LDA predicts that Sc4Hf2TlIn (space group P4/mmm) (1 + 1 superlattice) has a calculated bandgap of 0.00 eV. PBEsol+DMFT gives A15 Nb3Te a largest long-lived d-shell local moment in the paramagnetic state of 0.082 μB, a maximum equal-time d-shell moment of 1.737 μB and a mass enhancement m*/m of 1.102. HSE06 predicts that In3GaTeSeS2 (space group Pm) (2 + 2 superlattice) has a calculated bandgap of 1.32 eV. LDA gives ZrVTe4 (space group P-3m1) (superlattice period 1 + 1) (remark: doubtful: it includes the strain energy of another functional's geometry) an E_f of -0.55 eV atom⁻¹. rSCAN gives MgMnSe2 (space group P4/mmm) (1 + 1 superlattice) (remark: not the ground state) a calculated bandgap of 0.32 eV. HSE06 gives cobalt disilicide (CoSi2) (space group I4/mcm) a calculated bandgap of 0.00 eV. OFR2 gives TaNb2WGa2 (space group P4mm) (superlattice period 1 + 1) an E_f of -0.13 eV atom⁻¹. PBEsol gives Hf2CoSb (space group P21/m) an E_f of -0.52 eV atom⁻¹.